Formula  Space group  System  Theory  Remark  Result
Pb3MgSe4  P4/mmm  -  GFN1-xTB (tight binding)  -  average volume per atom 25.0 Å³ per atom
MgCdZn3SSe4  Cm  -  GGA-PBEsol  -  B0 60 GPa
Ti2ZnGa  I4/mmm  -  GGA-PBEsol  -  average volume per atom 14.9 Å³ per atom
In3P2N  I-4m2  -  TM  -  enthalpy of formation 0.00 eV atom⁻¹
copper dialuminide  P2/m  -  r²SCAN  -  density of states N(E) averaged over approximately EF ± 0.2 eV 0.271 states/eV per atom; isotropically averaged Drude plasma energy 8.096 eV; direction-averaged ρλ 8.812 10⁻¹⁶ Ω m²
SrCaAg2Ga2  P-3m1  -  GGA-PBEsol  without LO-TO splitting  highest optical phonon frequency at Γ 197 cm⁻¹
AgCu2PS4  Pmn21  +0.8% biaxial strain in the (001) plane  r²SCAN  without LO-TO splitting  highest optical phonon frequency at Γ 496 cm⁻¹
MgPb3SnS5  R3m  -  PET-OMAD-S (machine-learned potential)  -  elastic tensor component C44 45.95 GPa; ν_VRH 0.288; longitudinal wave velocity of the polycrystalline aggregate 3.834 km/s; transverse acoustic velocity vT in polycrystalline form 2.091 km/s; Debye temperature (elastic) 242.2 K